Calculated properties

RPBE run on Al4PAs3 in #25, +2.25% (001) biaxial strain, out-of-plane dimension fixed finished: directional harmonic mean hole mass ⟨1/mh*⟩⁻¹ = 0.235 mₑ, strain energy = 10.69 meV atom⁻¹, half-trace of the in-plane stress tensor (compression negative) = 3.147 GPa
revPBE+D3(BJ) run on chalcopyrite CuAlS2 in I-42d, +1% uniaxial strain along [100] finished: directional harmonic mean hole mass ⟨1/mh*⟩⁻¹ = 0.744 mₑ [experimental value: unstrained CuAlS2 (I-42d): hole mass = 1.1 m_e (single crystal, heavy holes, topmost valence band V1, from exciton translation mass 1.0-1.3, exciton reflectivity analysis)]
TASK run on In2AlPAs2 in #44 finished: directional harmonic mean hole mass ⟨1/mh*⟩⁻¹ = 0.235 mₑ
DFT-PBE run on Cs2PdI2F4 in #12, +0.5% [010] uniaxial strain (remark: doubtful) finished: directional harmonic mean hole mass ⟨1/mh*⟩⁻¹ = 0.222 mₑ
DFT-PBE run on lanthanum scandate in #156 finished: directional harmonic mean hole mass ⟨1/mh*⟩⁻¹ = 1.895 mₑ
DFT-PBE run on AgNO3 in R3m, on the lattice of KNO3 (remark: doubtful) finished: directional harmonic mean hole mass ⟨1/mh*⟩⁻¹ = 3.010 mₑ
revPBE run on GeS, sheet, -2.4% biaxial strain in its plane finished: directional harmonic mean hole mass ⟨1/mh*⟩⁻¹ = 0.713 mₑ, strain energy = 6.830 meV atom⁻¹, mean in-plane 2D stress (positive = tensile) = -1.018 N/m
DFT-PBEsol run on BaPbN2C2S2Cl2 in #6 (remark: doubtful) finished: directional harmonic mean hole mass ⟨1/mh*⟩⁻¹ = 0.949 mₑ
GFN1-xTB (tight binding) run on WMoS2Se2 in #156, (0001)-plane biaxial strain: +0.5% finished: directional harmonic mean hole mass ⟨1/mh*⟩⁻¹ = 0.642 mₑ, strain energy = 0.569 meV atom⁻¹, half-trace of the in-plane stress tensor (compression negative) = 1.012 GPa
GFN1-xTB (tight binding) run on Ge9Si5 in #160 (remark: doubtful: the gap is so narrow that the bands may be inverted) finished: directional harmonic mean hole mass ⟨1/mh*⟩⁻¹ = 0.117 mₑ
DFT-PBEsol run on beryllium magnesium oxide Be3MgO4 in #121 (remark: doubtful) finished: directional harmonic mean hole mass ⟨1/mh*⟩⁻¹ = 1.052 mₑ
DFT-r2SCAN run on In2Ga2AlN5 in I-4m2 finished: directional harmonic mean hole mass ⟨1/mh*⟩⁻¹ = 0.327 mₑ